{"compound": "monoclinic hafnium(IV) oxide", "space_group": "#14", "system": "Fe on the Hf site (FeHf), total magnetic moment 6 μB for q = +2 and 5 μB for q = +1", "method": "HISS", "remark": "the same atoms are lower as another defect; the spin is unsure; such values missed their lab check", "emission FWHM at 0 K for electron capture in charge state +2 [eV]": 0.56}